At the r2SCAN meta-GGA level, TiFe<sub>2</sub>BaO<sub>6</sub> (R3, no. 146) ([0001] axis strained by +2%, remaining dimensions unchanged) shows a mean distance to the nearest neighbour of 2.018 Å, a shortest distance from O to its first shell of neighbours of 1.924 Å and a longest distance from O to its first shell of neighbours of 2.213 Å. At the DFT (PBEsol) level, GaSb (F-43m, no. 216) (keeping the InSb lattice) shows a mean distance to the nearest neighbour of 2.813 Å and a mean distance from the Ga site to its 4 nearest neighbours of 2.813 Å. At the r2SCAN meta-GGA level, CrMoW<sub>2</sub>N<sub>4</sub> (P-3m1, no. 164) ([0001] axis strained by -3%, remaining dimensions unchanged) (remark: doubtful) shows a mean distance to the nearest neighbour of 2.102 Å, a shortest distance from N to its first shell of neighbours of 2.060 Å and a longest distance from N to its first shell of neighbours of 2.195 Å. According to DFT (PBEsol), IrCu (Cmmm) (on the lattice of CoCu) has a mean distance to the nearest neighbour of 2.409 Å and a mean distance from the Ir site to its 14 nearest neighbours of 2.598 Å. According to DFT (PBE), Mo<sub>5</sub>Ti<sub>3</sub>CN<sub>7</sub> (Cm, no. 8) (+3.6% biaxial (010) strain at constant perpendicular cell length) has a mean distance to the nearest neighbour of 2.193 Å, a shortest distance from Ti to its first shell of neighbours of 2.158 Å and a longest distance from Ti to its first shell of neighbours of 2.259 Å. According to DFT (PBEsol), RbF (Fm-3m, no. 225) (keeping the KF lattice) has a mean distance to the nearest neighbour of 2.649 Å and a mean distance from the Rb site to its 6 nearest neighbours of 2.649 Å. At the DFT (PBE) level, a sheet of CuInS2 shows a mean distance to the nearest neighbour of 2.514 Å, a height between the outermost atoms of 2.963 Å, a lattice constant a of 4.061 Å and a mean distance from the S site to its 4 nearest neighbours of 2.514 Å. According to DFT (PBEsol), HgZn4S5 (R3m) (+1% uniaxial strain along [1-100], other dimensions held) has a mean distance to the nearest neighbour of 2.341 Å, a shortest distance from Zn to its first shell of neighbours of 2.310 Å and a longest distance from Zn to its first shell of neighbours of 2.357 Å. At the r2SCAN meta-GGA level, a two-dimensional crystal of SrO shows a mean distance to the nearest neighbour of 2.471 Å, a height between the outermost atoms of 2.574 Å, a lattice constant a of 3.567 Å and a mean distance from the Sr site to its 4 nearest neighbours of 2.511 Å. According to DFT (PBE), intermetallic Sc2GaBi3 (P-6m2, No. 187) (on the lattice of Sc2AlBi3) has a mean distance to the nearest neighbour of 3.002 Å and a mean distance from the Ga site to its 8 nearest neighbours of 3.129 Å. At the DFT (PBE) level, SnZrBa<sub>2</sub>O<sub>6</sub> (Fm-3m, no. 225) ([111] axis strained by +1.5%, remaining dimensions unchanged) shows a mean distance to the nearest neighbour of 2.282 Å, a shortest distance from Ba to its first shell of neighbours of 2.972 Å and a longest distance from Ba to its first shell of neighbours of 3.005 Å. According to rev-vdW-DF2, KI (Cmcm, no. 63) (keeping the TlI lattice) has a mean distance to the nearest neighbour of 3.405 Å and a mean distance from the K site to its 9 nearest neighbours of 3.653 Å. At the DFT (PBEsol) level, CoIrNi (P3m1, no. 156) (+1.5% shear, axes [0001] and [11-20]) (remark: doubtful) shows a mean distance to the nearest neighbour of 2.464 Å, a shortest distance from Ni to its first shell of neighbours of 2.423 Å and a longest distance from Ni to its first shell of neighbours of 2.609 Å. According to DFT (PBEsol), MgH<sub>2</sub>SeO<sub>5</sub> (C2/c, no. 15) (keeping the MgH<sub>2</sub>SO<sub>5</sub> lattice) has a mean distance to the nearest neighbour of 1.453 Å and a mean distance from the Se site to its 4 nearest neighbours of 1.645 Å. At the DFT (PBEsol) level, HfSc<sub>2</sub>BaO<sub>6</sub> (I-42m, no. 121) (keeping the BaAl<sub>2</sub>HfO<sub>6</sub> lattice) shows a mean distance to the nearest neighbour of 2.018 Å and a mean distance from the Sc site to its 6 nearest neighbours of 1.965 Å. According to DFT (PBEsol), Al<sub>2</sub>GaP<sub>2</sub>As (Imm2, no. 44) (+3% shear, axes [001] and [100]) has a mean distance to the nearest neighbour of 2.373 Å, a shortest distance from P to its first shell of neighbours of 2.363 Å and a longest distance from P to its first shell of neighbours of 2.391 Å. According to DFT (PBE), PtFe<sub>2</sub>Mn (Pmm2, no. 25) ([010] axis strained by +3%, remaining dimensions unchanged) has a mean distance to the nearest neighbour of 2.566 Å, a shortest distance from Fe to its first shell of neighbours of 2.502 Å and a longest distance from Fe to its first shell of neighbours of 3.090 Å. According to DFT (PBE), PtCoRuSi<sub>6</sub> (Imm2, no. 44) (+1% biaxial (100) strain at constant perpendicular cell length) has a mean distance to the nearest neighbour of 2.376 Å, a shortest distance from Ru to its first shell of neighbours of 2.457 Å and a longest distance from Ru to its first shell of neighbours of 2.476 Å. At the DFT (PBEsol) level, Ti3C2Ge (P63/mmc) (+1.6% biaxial strain in the (0001) plane, other dimensions held) shows a mean distance to the nearest neighbour of 2.222 Å, a shortest distance from Ge to its first shell of neighbours of 2.756 Å and a longest distance from Ge to its first shell of neighbours of 3.116 Å. At the DFT (PBE) level, YCu5 (P6/mmm) (on the lattice of YZn5) shows a mean distance to the nearest neighbour of 2.677 Å and a mean distance from the Cu site to its first shell of neighbours of 2.618 Å. At the DFT (PBE) level, Nb<sub>5</sub>Ti<sub>2</sub> (C2/m, no. 12) (+2% biaxial (001) strain at constant perpendicular cell length) shows a mean distance to the nearest neighbour of 2.851 Å, a shortest distance from Nb to its first shell of neighbours of 2.837 Å and a longest distance from Nb to its first shell of neighbours of 3.454 Å. According to DFT (PBEsol), ordered Mg<sub>0.5</sub>Cd<sub>0.25</sub>Zn<sub>0.25</sub>O (C2/m, no. 12) (+2% biaxial (100) strain at constant perpendicular cell length) has a mean distance to the nearest neighbour of 2.172 Å, a shortest distance from Mg to its first shell of neighbours of 2.194 Å and a longest distance from Mg to its first shell of neighbours of 2.242 Å. At the DFT (PBEsol) level, AgYTe<sub>2</sub> (P-42<sub>1</sub>m, no. 113) ([110] axis strained by +2%, remaining dimensions unchanged) shows a mean distance to the nearest neighbour of 2.896 Å, a shortest distance from Y to its first shell of neighbours of 2.966 Å and a longest distance from Y to its first shell of neighbours of 3.183 Å. At the r2SCAN meta-GGA level, β-Ag2Te (P21/c) (+1.5% shear strain between [010] and [100]) shows a mean distance to the nearest neighbour of 2.864 Å, a shortest distance from Te to its first shell of neighbours of 2.868 Å and a longest distance from Te to its first shell of neighbours of 3.213 Å.